Calculated properties

substrate-free HfO2 film with a thickness of 8 cation layers, cut parallel to the (011) plane of the polar Pca21 crystal, polar axis c, in-plane lattice relaxed, with areas as cut, with 1 × (OH⁻ added on the positive face and H⁺ added on the negative face) per 37 Å² cell | LDA on r2SCAN+rVV10 geometries (remark: not checked against measurements) | surface energy (mean of both faces, relative to the crystal and free H2O at 0 K) 1.24 J/m2 | energy relative to the bulk monoclinic (P21/c) phase and free H2O at 0 K 406.9 meV per cation | energy of the crystal that it was cut from relative to the bulk monoclinic (P21/c) phase 48.6 meV per cation
free-standing (001) slab of tetragonal (P42/nmc) ZrO2 with 7 cation layers, 3.6 x 3.6 x 5.2 Å reference cell for hkl, uncovered surfaces | LDA on r2SCAN+rVV10 geometries (remark: not checked against measurements) | surface energy (mean of both faces) 1.66 J/m2 | energy relative to the bulk monoclinic (P21/c) phase 437.8 meV per cation | energy of the crystal that it was cut from relative to the bulk monoclinic (P21/c) phase 54.7 meV per cation | magnitude of the difference between its faces' vacuum levels 0.01 eV
substrate-free Hf0.5Zr0.5O2 film with a thickness of 6 cation layers, cut parallel to the (100) plane of the polar Pca21 crystal, polar axis: c, ordering: alternate Hf and Zr planes, adsorbate loading per face: 1 HCl per 26 Å² | r2SCAN+rVV10 (remark: not checked against measurements) | surface energy (mean of both faces, relative to the crystal and free HCl at 0 K) 0.77 J/m2 | energy relative to the bulk monoclinic (P21/c) phase and free HCl at 0 K 244.1 meV per cation | energy of the crystal that it was cut from relative to the bulk monoclinic (P21/c) phase 38.7 meV per cation | energy change from the bare film (per HCl taken up, negative if favorable) -1.750 eV